Simulation summary

| crystal | symmetry | system | method | calculated smallest direct gap [eV] | measured |
|---|---|---|---|---|---|
| PtSnS3Se | P3m1 | -2.4% (0001) biaxial strain, out-of-plane dimension fixed | PBE+D3(BJ) | 1.337 | - |
| Sn2La2O7 pyrochlore | - | - | HSE06@PBE | 4.411 | band gap 4.3 eV (pyrochlore) |
| ordered HfS1.5Se0.5 | P3m1 | - | GW (G0W0 from PBE) | 2.305 | - |
| GaInSc2O6 | R3 | - | GGA-PBE | 3.251 | - |
| Al3GaP4 | P-43m | +1.6% biaxial strain in the (111) plane | GW (G0W0 from PBEsol) | 2.099 | - |
| AlGa5As6 | Cm | - | PBE+D3 | 0.453 | - |
| MgTe | P63mc | +3% uniaxial strain along [11-20] | GGA-PBE | 2.393 | unstrained MgTe (zincblende, F-43m): band gap 3.4 eV (direct, low temperature) |
| MoHg2O4 | - | sheet | r²SCAN | 2.666 | - |
| TaScO4 | I-4m2 | - | GW (G0W0 from PBEsol) | 4.530 | - |
| GeF2 | P2_12_12_1 | - | PBE0@PBE | 6.346 | - |
| YSc5N6 | P2/m | - | HSE03 | 0.685 | - |
| Bi2Se3 | Pnma | (100) plane strained biaxially by +2% | LDA | 0.928 | unstrained Bi2Se3 (tetradymite, R-3m): band gap 0.27 eV (298 K) |
| PtS2 | P-3m1 | [11-20] axis strained uniaxially by -1.5% | HSE06 | 1.375 | - |
| GeBiSb3Te7 | P3m1 | - | WC | 0.154 | - |
| HfAl2BaO6 | R32 | 4 GPa | HSE06@PBE | 5.071 | - |
| Sc2GeSiO7 | Cm | on the lattice of Y2GeSiO7 | LDA | 3.915 | - |